First-principles data

amorphous Si28Te72 by r2SCAN+rVV10 (remark: a learned potential made the glass; this method failed its lab check; its conductivities tend to be low) -> thermal conductivity at 300 K from Allen-Feldman theory 0.109 W/(m·K), thermal diffusivity coefficient at 300 K 0.103 mm²/s
amorphous B61Si28Zr11 oxide by r2SCAN+rVV10 (remark: a learned potential made the glass; this method failed its lab check; its conductivities tend to be low) -> thermal conductivity at 300 K from Allen-Feldman theory 0.597 W/(m·K), thermal diffusivity coefficient at 300 K 0.344 mm²/s
Si–N–H glass (52 at.% Si, 34 at.% N and 14 at.% H, ρ = 2.393 g/cm³) by r2SCAN+rVV10 (remark: a learned potential made the glass; this method failed its lab check; its conductivities tend to be low) -> thermal conductivity at 300 K from Allen-Feldman theory 0.827 W/(m·K), thermal diffusivity coefficient at 300 K 0.458 mm²/s
Al₀.₅Si₀.₅O₁.₇₅ glass by r2SCAN+rVV10 (remark: a learned potential made the glass; this method failed its lab check; its conductivities tend to be low) -> thermal conductivity at 300 K from Allen-Feldman theory 1.02 W/(m·K), thermal diffusivity coefficient at 300 K 0.520 mm²/s
amorphous Hf30Nb27Ti23La20 oxide by r2SCAN+rVV10 (remark: a learned potential made the glass; this method failed its lab check; its conductivities tend to be low) -> thermal conductivity at 300 K from Allen-Feldman theory 0.780 W/(m·K), thermal diffusivity coefficient at 300 K 0.332 mm²/s
As₂₂Sb₂₂Se₂₄Te₃₂ glass by r2SCAN+rVV10 (remark: a learned potential made the glass; this method failed its lab check; its conductivities tend to be low) -> thermal conductivity at 300 K from Allen-Feldman theory 0.141 W/(m·K), thermal diffusivity coefficient at 300 K 0.112 mm²/s
Ti₀.₅Al₀.₃Hf₀.₂O₁.₈₅ glass by r2SCAN+rVV10 (remark: a learned potential made the glass; this method failed its lab check; its conductivities tend to be low) -> thermal conductivity at 300 K from Allen-Feldman theory 1.10 W/(m·K), thermal diffusivity coefficient at 300 K 0.420 mm²/s
P₁₃Se₁₁Te₇₆ glass by r2SCAN+rVV10 (remark: a learned potential made the glass; this method failed its lab check; its conductivities tend to be low) -> thermal conductivity at 300 K from Allen-Feldman theory 0.138 W/(m·K), thermal diffusivity coefficient at 300 K 0.117 mm²/s